DFT results

HSE gives C on O's site next to N on O's site in HfO2 in Pca21 (in its lowest form at each charge) (remark: the supercell may bias an open shell's anisotropy; not checked against measurements) a minimum principal component of the elastic dipole tensor for q = 0 (positive = expansive) of -12.0 eV, a second-largest principal component of the elastic dipole tensor for charge state 0 (positive if the defect expands the lattice) of 7.5 eV and a maximum eigenvalue of the elastic dipole tensor P$_{ij}$ for q = 0 (positive = expansive) of 18.3 eV.
HSE predicts that a $\mathrm{Cr_{i}}$ center in θ-Al$_{2}$O$_{3}$ (in the lowest form on its migration path) (remark: a rival form or path lies close; the supercell may bias an open shell's anisotropy; not checked against measurements) has a minimum principal component of the elastic dipole tensor for q = 0 (positive = expansive) of 10.0 eV, a second-largest principal component of the elastic dipole tensor for charge state 0 (positive if the defect expands the lattice) of 24.8 eV and a maximum eigenvalue of the elastic dipole tensor P$_{ij}$ for q = 0 (positive = expansive) of 28.5 eV.